| Crystal | Case | Theory | Remark | Removal energy (at the easiest site found, with any ligands taken from the surface) [eV] |
|---|---|---|---|---|
| Cl-covered Ir(100) at a coverage of 3.4 Cl atoms/nm², starting from the clean surface | removal of one surface atom as IrCl3(g), 1.18 nm² supercell | r²SCAN+rVV10 | not checked against measurements; an upper bound | 8.17 |